| crystal | system | theory | remark | d(outermost film cations–first electrode plane) [angstrom] | Δz_buckling (first electrode layer) [angstrom] | net charge of the nearer electrode half by Bader partitioning, normalised to interface area [e/nm²] | average Bader charge of the film's outermost O atoms [e] | largest outward offset of the film's O from its terminal cation layer [angstrom] |
|---|---|---|---|---|---|---|---|---|
| shorted MIM capacitor with a wurtzite Al0.67Sc0.33N(0001) dielectric and Al(111) electrodes | 8 cation planes thick, ordered alloy with zigzag chains of the rarer cation, fcc Al strained to fit the film, abrupt single-domain model, with 1 N removed and 1 O added for each outermost cation at its top interface, polarized toward the top interface, at the interface that the polarization points toward | r²SCAN+rVV10 | not checked against measurements; an electrode reconstructed | 2.37 | 0.06 | -1.25 | -1.70 | -0.85 |
| shorted MIM capacitor with a wurtzite ZnO(0001) dielectric and Rh(111) electrodes | 8 cation planes thick, fcc Rh strained to fit the film, abrupt single-domain model, at the interface that the polarization points away from | r²SCAN+rVV10 | not checked against measurements | 2.68 | 0.13 | 2.50 | -1.17 | 0.62 |